Computed values

Calculations on Cd on In's site next to P on In's site in zinc-blende InP in F-43m (charge +1, Cs symmetry) with RPBE at r2SCAN's lattice (remark: further local modes may be missing) yield an average P–P bond length over 4 bonds to the defect P in a 64-site supercell with one k-point of 2.261 Å.